First-principles data

hydrogen-covered silicon (001)-2×1 surface with its in-plane lattice parameter changed by −1.5%, reaction PH3(g) + H* → PH2* + H2(g) (exchange with a surface group; the two bonds swap partners) at a surface Si atom, 2.29 nm² slab cell
functional: rev-vdW-DF2//r2SCAN+rVV10
remark: not checked against measurements
transition-state energy relative to the adsorbed state: 2.03 eV
TS energy vs. separated reactants: 1.84 eV
activation energy of the reverse reaction starting from the adsorbed products: 2.19 eV
ΔE‡_overall, largest rise from any state to a subsequent one, desorption step included: 2.03 eV

the reactant complex of the gas-phase reaction CH3CH2OH + SiH(NH2)3 → H2 + Si(NH2)3(OCH2CH3), singlet; second reactant: a molecular model of a hydride on nitride; surface modeled: silicon nitride
functional: PW6B95-D3(BJ)//ωB97X-D3(BJ)
remark: not checked against measurements
enthalpy at 298 K with respect to the infinitely separated reactants: -25.7 kJ mol⁻¹

monoclinic ZrO2, Fe at the Zr position, charge 0, spin 2, about C1 symmetry, nucleus: Zr with 7 O at 2.04 to 2.27 Å, 3.15 Å from the atom with the most spin
functional: PBEsol on HSE06 geometries
remark: hardly checked against measurements for such a metal; the ground state is unsure; the isotropic part lacks core polarization
⁹¹Zr anisotropic hyperfine coupling constant b (A∥ = a + 2b): -0.79 MHz

CoSi2, B step (close-packed, with a triangular microfacet) on the (111) surface, fluorite structure, unreconstructed, terrace ending in a whole Si-Co-Si layer, one layer high, from the vicinal (331) surface with terraces 7.6 Å wide, second lowest-energy edge termination in PBEsol at midway chemical potentials, whose least coordinated atom is Si with 4 neighbours, with 1 more Si atom per period than the crystal and its terraces would have
functional: DFT (PBEsol)
remark: the same calculation in r2SCAN+rVV10 missed its lab check
step energy per repeat unit at the midpoint of the pure-element chemical potential limits: 1276 meV
step formation energy β per unit length (chemical potentials halfway between the elemental limits): 339.7 meV/Å
formation energy per step period at the chemical potential of elemental cobalt: 1714 meV
formation energy per step period at the chemical potential of elemental silicon: 839 meV

Al-adatom (2 × 2) structure of the clean AlN(0001) surface, reaction H2O(g) → OH* + H* (dissociative adsorption; OH goes to the Al rest atom and H to the Al adatom) at an adatom and the nearest rest atom (bare Al and bare Al), periodic cell with a 1.00 nm² cross section
functional: r2SCAN+rVV10
remark: its k-points omit Γ, so the gap may be too wide
highest occupied orbital energy E_HOMO of the unreacted slab (vacuum level at zero): -4.51 eV
E_LUMO of the slab vs. vacuum (before the step): -3.00 eV

otherwise hydrogen-terminated Si(001) 2x1 surface, reaction SbH3(g) → SbH2* + H* (dissociative adsorption) at the two atoms of one dimer (bare Ge and bare Ge), 2.36 nm² slab cell
functional: HSE06-D3(BJ)//r2SCAN+rVV10
remark: r2SCAN+rVV10 missed its lab check on barriers
transition-state energy relative to the adsorbed state: 0.61 eV
TS energy vs. separated reactants: -0.38 eV
activation energy for the back reaction: 2.00 eV

isolated Ca atom on suspended graphene with a 555-777 reconstructed double vacancy
functional: HSE06+rVV10 on r2SCAN+rVV10 geometries
remark: not checked against measurements
activation energy for penetration of the sheet from the site where it lands: 8.85 eV

Ir(111) with a quarter monolayer of O adsorbed at fcc hollows in a (2×2) pattern, C atom (bonded to 2 H and 2 C; 2.5 Å above the adsorbate-free surface's top heavy atom) of intact adsorbed Ru(EtCp)2, at a coverage of 0.98/nm²
functional: r2SCAN+rVV10
remark: partly dissociated, with a bond stretched by over 18%
length of the C–H bond: 1.09 Å
minimum C–C bond length: 1.49 Å
longest C–C bond length: 1.53 Å

H:Si(001)-2×1 with one Sb atom paired with the first atom in its dimer, reaction H* + H* → H2(g) (recombinative desorption) at neighbouring atoms of two dimers in one row (Si-H and Si-H), bare Sb (no H), cell area 2.36 nm²
functional: transition-state theory on ωB97M-V//r2SCAN+rVV10
remark: r2SCAN+rVV10 missed its lab check on barriers
log10 of the rate constant in s⁻¹ at 400 °C: -7.0
log10 of the rate constant in s⁻¹ at 600 °C: -2.2
log10 of the rate constant in s⁻¹ at 800 °C: 0.9
log10 of the rate constant in s⁻¹ at 1000 °C: 3.0

elementary step CF2* + * → CF* + F* on Co(0001)
functional: RPBE//rev-vdW-DF2
remark: not checked against measurements
energy change of the surface reaction, each species adsorbed on its own: -1.12 eV

As(CF3)2⁻ formation through loss of neutral CF3 in DEA to gaseous As(CF3)3
functional: B2GP-PLYP-D3(BJ)//ωB97X-D3(BJ)
remark: not checked against measurements
thermodynamic threshold energy at 0 K: -0.03 eV

elementary step CH2NH2* + * → CH2NH* + H* on Mo(321)
functional: rev-vdW-DF2
remark: this method missed its lab check
activation energy from the adsorbed reactant: 0.95 eV